Calculated properties

Crystal  Symmetry  System  Functional  Remark  Result
hexagonal lanthanum nickel germanide (LaNi$_{3}$Ge$_{2}$)  P6$_{3}$/mmc  (10-14) face  r2SCAN meta-GGA  on (10−14), next to La and Ni  r2SCAN dissociative adsorption energy of H$_{2}$ (adjacent fragments) -0.71 eV
Zr3SiO8  I-42m  -  r2SCAN meta-GGA  -  self-trapped hole level depth 1.40 eV; E$_{ST}$(h⁺) 0.484 eV
monoclinic PdSi$_{15}$C$_{16}$  Cm  -  r2SCAN meta-GGA  -  compression modulus 222 GPa
BaSn2Cl6  P21/c  (101) surface  HSE06, as a correction to r2SCAN+rVV10  -  HSE06 depth of the valence band maximum below the vacuum level 6.87 eV; HSE06 electron affinity of the most stable surface 2.52 eV
tetragonal hafnium titanium oxide (Hf$_{3}$TiO$_{8}$)  I-42m  -  HSE06 hybrid DFT  -  calculated smallest direct gap 5.40 eV; calculated density 9.05 g/cm3; energy relative to competing phases 44 meV/atom
trigonal MgGeTeO$_{6}$  P-31c  -  HSE06 hybrid DFT  -  calculated E$_{g}$ 4.88 eV
tetragonal CaY$_{2}$Ge$_{4}$O$_{12}$(110) surface  P4/nbm  -  r2SCAN meta-GGA  -  surface energy per unit area 1.19 J m⁻²
cubic Zn$_{4}$SeS$_{3}$  P-43m  -  r2SCAN meta-GGA  -  calculated density 4.46 g/cm3; energy relative to competing phases 8 meV/atom; cohesive energy (E$_{coh}$) 3.10 eV/atom
Ba2MgSi2O7  P-421m  (001) surface  r2SCAN meta-GGA  -  surface energy per unit area 0.98 J m⁻²
tetragonal calcium indium nitride (Ca$_{4}$In$_{2}$N)  I4$_{1}$/amd  (112) face  r2SCAN meta-GGA  -  vacuum work function 2.69 eV
γ-Cu$_{3}$SbS$_{3}$(021) surface  -  -  r2SCAN meta-GGA  -  surface energy per unit area 0.29 J m⁻²
K3MnO4  I-42m  -  r2SCAN meta-GGA  -  net spin moment 0.00 μB/atom